When gaseous InMe2(NHtBu)⁺ (doublet, cation of: (tert-butylamido)dimethylindium) is calculated with ωB97X-D3(BJ), the Hirshfeld charge on the In atom is 0.72 e, the Hirshfeld charge on each methyl ligand is -0.06 e, the Hirshfeld charge on the tert-butylamido ligand is 0.41 e, the Hirshfeld spin population on the In atom is 0.02, the Hirshfeld spin population on each methyl ligand is 0.01 and the Hirshfeld spin population on the tert-butylamido ligand is 0.96. We ran r2SCAN+rVV10 on the HF adsorption complex on O-terminated TiN(111), with the O overlayer continuing the N sublattice at 1 ML and one third of its atoms bonded to H (molecularly adsorbed at 1.08 per nm²) (remark: an idealized termination) and found that its deformation energy of the surface is 0.07 eV, its deformation energy of the adsorbate is 0.07 eV, its interaction energy of the deformed adsorbate and surface is -0.82 eV, its nonlocal dispersion term of the adsorption energy is -0.08 eV, its zero-point energy change on adsorption is 0.07 eV and its highest harmonic wavenumber of the adsorbate is 3008 cm-1. When an interstitial F solute at the [1$\bar{1}$0] Σ11 (113) symmetric tilt grain boundary in C1 CoSi$_2$ (A = 0.94 nm² per solute) is calculated with RPBE (remark: not checked against measurements; the fracture surfaces are metastable), the Rice-Wang change in the work of separation per solute atom (negative if embrittling) (solute at its most stable site on either fracture surface) is -2.07 eV. We ran RPBE-D3//r2SCAN+rVV10 on Hf(OiPr)4 adsorbed on hydroxylated α-Al2O3(0001), with 15.3 bridging OH per nm² (coverage 0.73 per nm², intact) (remark: not checked against measurements; counts from the monomer, though the vapour can be largely dimers) and found that its adsorption energy (negative if bound) is -2.09 eV. When the reaction HfCp(NMe2)3 → C11H22HfN3* + H* (by C-H scission; HfCp(NMe2)3 = (cyclopentadienyl)tris(dimethylamido)hafnium) at a full inhibitor layer of methanethiol (bound by MeSH → CH3S* + ½ H2; 8.1 per nm²) on bare W(110) (1.48 nm² cell, gas at 10 Pa) is calculated with transition-state theory on r2SCAN+rVV10 (remark: not checked against measurements; with estimated vibrations), the Arrhenius activation energy of the reaction from the adsorbed state (250 °C) is 3.22 eV, the log10 of the prefactor of the reaction from the adsorbed state in s⁻¹ (250 °C) is 8.2, the log10 of the rate constant of the reaction from the adsorbed state in s⁻¹ (250 °C) is -22.8 and the log10 of the reaction probability per collision (250 °C) is -35.8. When the gas-phase dissociative electron attachment e⁻ + PhPO3H2 → C6H6O3P (SMILES [O]P(=O)(O)c1ccccc1) + H⁻ (parent molecule: phenylphosphonic acid) is calculated with ωB97M-V//ωB97X-D3(BJ) (remark: not checked against measurements), the thermochemical threshold energy at 0 K is 4.09 eV. We ran DFT-PBEsol on polar orthorhombic (Pca21) HfO$_2$ with Al on 6.25% of the cation sites and Ta on 6.25% of the cation sites (zero stress, single Hf$_{28}$Al$_2$Ta$_2$O$_{64}$ SQS, homogeneous polarization switching via Pbcm, O ions crossing the cation planes) (remark: not checked against measurements) and found that its switching barrier is 157.5 meV per formula unit, its energy of the reversed state relative to the start, with the dopants left in place is 2.6 meV per formula unit and its spontaneous polarization (half the charge switched along c) is 73.5 μC/cm². We ran transition-state theory on RPBE//r2SCAN+rVV10 on the reaction O-H* + O-Hf(NEtMe)3* → (O)2Hf(NEtMe)2* + HNEtMe (later ligand exchange; following O-H* + Hf(NEtMe)4 → O-Hf(NEtMe)3* + HNEtMe; the grafted Hf is bonded to two O of the surface) on hydroxylated monoclinic HfO2(-111), with 2.3 terminal OH and 2.3 bridging OH per nm² (1.31 nm² cell) (remark: r2SCAN+rVV10 missed its lab check on barriers; a higher saddle may lie on the way; the products lie above the transition state) and found that its log10 of the rate constant of crossing the barrier in s⁻¹ (100 °C) is 2.6, its log10 of the rate constant of crossing the barrier in s⁻¹ (200 °C) is 4.9, its log10 of the rate constant of crossing the barrier in s⁻¹ (300 °C) is 6.4 and its log10 of the rate constant of crossing the barrier in s⁻¹ (400 °C) is 7.4. When polar orthorhombic (Pca21) HfO2 with Sn on 25% of the cation sites (stress-free, one quasi-random Hf24Sn8O64 cell, uniform polarization reversal through the tetragonal structure) is calculated with DFT-PBEsol (remark: not checked against measurements; the tetragonal structure is distorted), the switching barrier is 58.2 meV per formula unit, the energy of the reversed state relative to the start, with the dopants left in place is -0.3 meV per formula unit and the spontaneous polarization (half the charge switched along c) is 45.1 μC/cm². When a B substitutional adjacent to the F interstitial in Ge (at the measured lattice, charge 0, atom: F with 1 B at 1.50 Å and 1 Ge at 1.97 Å, part of the defect) is calculated with PBEsol ΔSCF on r2SCAN geometries (remark: such values missed their lab check, which had only other elements; one k-point can split like atoms by about 0.3 eV), the core-level F 1s binding-energy shift (relative to interstitial F at charge -1) is 3.96 eV. We ran RPBE//rev-vdW-DF2 on the dissociation of adsorbed SiH$_2$CH$_3$ to adsorbed CH$_3$ and SiH$_2$ on Si-terminated HfSi(210) (lattice constants b < c < a) (remark: the barrier may be far too high, as the path may not begin at the reactant's lowest pose) and found that its activation barrier from the adsorbed reactant is 1.37 eV. We ran DFT-r2SCAN on cadmium diffusion in bulk face-centered cubic copper (remark: this method missed its lab check) and found that its migration barrier of the pair of substitutional Cd and a vacancy on Cu sites is 0.81 eV. When perovskite-phase SrTiO$_3$ with Ce occupying 1 of the Ti sites in 8 formula units (stress-free, space group R3, pseudocubic axes a ≤ b ≤ c) is calculated with DFT-PBEsol (remark: not checked against measurements), the lattice constant a is 3.956 Å, the lattice constant b is 3.956 Å, the lattice constant c is 3.956 Å, the volume per formula unit is 61.91 Å³ and the mean bond angle at the anions that join octahedra is 162.4 degrees. When an O dangling bond (backed by one Hf) with F in place of the O (charge 0; 1.3 Å into the amorphous HfO2 from the interface; nearest its centre are F at 0.0 Å, Hf at 1.9 Å and O at 2.8 Å) in a stack of amorphous HfO2 on monolayer WSe2 is calculated with PBEsol on HSE06+D3(BJ) geometries (remark: atoms' shifts narrowly missed their lab check; one small model of the interface), the initial-state Hf 4f binding-energy shift caused by the defect (one atom 1.9 Å from the defect's centre) is 0.27 eV, the initial-state O 1s binding-energy shift caused by the defect (one atom 2.8 Å from the defect's centre) is 0.07 eV, the initial-state O 1s binding-energy shift caused by the defect (one atom 2.9 Å from the defect's centre) is -0.02 eV, the initial-state O 1s binding-energy shift caused by the defect (one atom 3.0 Å from the defect's centre, the lower in value of 2 sorts there) is -0.17 eV, the initial-state O 1s binding-energy shift caused by the defect (one atom 3.0 Å from the defect's centre, the higher in value of 2 sorts there) is 0.01 eV and the initial-state Se 3d binding-energy shift caused by the defect (one atom 3.2 Å from the defect's centre) is 0.01 eV. When a vacancy adjacent to the Cl interstitial in Si (lowest-energy configuration for each charge state) is calculated with DFT-HSE06 (remark: the spin is unsure; it may have changed its form), the change in formation energy at -2% biaxial strain in the (001) plane in the most favourable orientation (charge 0) is 8 meV. When a B atom (bonded to 3 F, and to 3 Mo of the surface) of intact adsorbed BF3 on bare (110)-oriented molybdenum surface (areal coverage of 0.89 per square nanometer) is calculated with r2SCAN ΔSCF on r2SCAN+rVV10 geometries (remark: not checked against measurements), the core-level B 1s binding-energy shift (relative to B bonded to 3 F in gaseous BF3, after adding the adsorbate-free surface's work function) is -5.60 eV, the initial-state part of the B 1s shift (relative to B bonded to 3 F in gaseous BF3, after adding the adsorbate-free surface's work function) is -0.52 eV and the final-state (screening) part of the B 1s shift (relative to B bonded to 3 F in gaseous BF3, after adding the adsorbate-free surface's work function) is -5.08 eV. We ran ωB97M-V//ωB97X-D3(BJ) on gaseous Nb(SiH3)F3 (name: trifluoro(silyl)niobium) (remark: not checked against measurements) and found that its adiabatic electron affinity is 1.79 eV. We ran PBE0-D3(BJ)//ωB97X-D3(BJ) on loss of neutral SiH$_2$ on electron ionization of gaseous SiH$_2$(NSi$_2$H$_6$) to leave a rearranged NSi$_2$H$_6$⁺ cation and 2 free electrons (remark: not checked against measurements) and found that its thermochemical threshold energy at 0 K is 9.67 eV. When Sn(NMe2)4 adsorbed on amorphous SiO2 with 4.1 OH per nm² (molecularly adsorbed at 0.69 per nm²) is calculated with r2SCAN+rVV10 (remark: one small patch, and a learned potential made the glass; the surface is metastable, as it has a lower form; at best metastable, as a reacted form is lower in r2SCAN+rVV10), the shortest hydrogen bond (O-H···N, from the surface's H to the acceptor) is 1.43 Å, the largest change in Sn-N bond length on adsorption is 0.070 Å and the largest change in C-N bond length on adsorption is 0.023 Å. We ran RPBE on atomic Br adsorbed on bare NiSi(010), in the setting Pnma, whose b is the shortest axis (surface concentration 0.89E14 cm-2) (remark: not checked against measurements; the thin slab distorts; the surface is metastable, as it has a lower form) and found that its adsorption energy (negative if bound) is -2.87 eV and its adsorption energy (against half a free Br2 molecule) is -1.75 eV. We ran r2SCAN+rVV10 with HSE06 band edges on the Au interstitial in 2H-WS$_2$ (remark: a lower state may be missing; spin-orbit coupling matters here, and is left out; less sure for a partly filled d or f shell; a charge may not be stable) and found that its transition level above valence band (+1/0) is 1.23 eV, its transition level below conduction band (+1/0) is 0.35 eV, its transition level above valence band (0/-1) is 1.26 eV and its transition level below conduction band (0/-1) is 0.32 eV. We ran rev-vdW-DF2 on H-covered NiSi$_2$(111) surface with Si termination (atomic H adlayer) (in-plane cell area 1.15 nm²) (remark: not checked against measurements; the surface itself rearranges) and found that its mean formation energy per adsorbate (15.6 per nm², against H2(g)) is -0.05 eV, its mean formation energy per adsorbate (18.2 per nm², against H2(g)) is -0.01 eV and its mean formation energy per adsorbate (23.4 per nm², against H2(g)) is 0.09 eV. We ran DFT-r2SCAN on an O atom (bonded to 1 In and 2 Ga; 3.33 Å from the defect) at an O vacancy (charge 0; the missing O was bonded to 2 In, 1 Ga and 1 Zn; nearest metals In at 1.4 Å, Ga at 1.6 Å, In at 2.5 Å, Zn at 2.6 Å and Ga at 3.7 Å) in amorphous In-Ga-Zn oxide (In:Ga:Zn = 1:3:2) (remark: such values missed their lab check; a learned potential made the glass) and found that its quadrupole coupling C_Q of ¹⁷O is 4.42 MHz and its field-gradient asymmetry η is 0.36. We ran HSE06 on r2SCAN geometries on zinc-blende SiC (3C, F-43m) containing 7.6×10²⁰ Bi atoms/cm³ in place of 1.56% of the C atoms (without spin-orbit coupling, periodic arrangement of neutral dopant atoms, undoped bulk r2SCAN cell dimensions) (remark: not checked against measurements; the valence band edge is ill-defined) and found that its mean energy of the Bi p level in the valence band (above the valence band edge) is -0.19 eV, its bottom of the Bi p level in the valence band (above the valence band edge) is -0.21 eV, its top of the Bi p level in the valence band (above the valence band edge) is -0.17 eV, its filling of the Bi p level in the valence band is 100 % and its share on Bi of the Bi p level in the valence band is 34 %.